DFT results

We ran HSE06 ΔSCF on an O atom (bonded to 1 H at 0.99 Å and 2 Hf at 2.19 Å; bonded to the added H; 6.0 Å into the amorphous HfO2 from the other interface) at interstitial H (charge +1; 5.8 Å into the amorphous HfO2 from the interface) in a stack of amorphous HfO2 on an amorphous SiO2 substrate (remark: atoms' shifts narrowly missed their lab check; one small model of the interface) and found that its O 1s core-electron binding energy shift (ΔCEBE), zeroed at the interior average of the amorphous HfO2 film without the defect is 1.10 eV.
We ran HSE06 ΔSCF on r²SCAN geometries on an O atom (neighbours In at 2.02 Å (which has 5 O), In at 2.08 Å (5 O), In at 2.12 Å (6 O)) in amorphous In-Ga-Zn oxide (In:Ga:Zn = 10:1:1) (defect-free, quenched sample 7) (remark: not checked against measurements; a learned potential made the glass) and found that its ΔEB(O 1s) with respect to the pristine-film O average is -0.63 eV.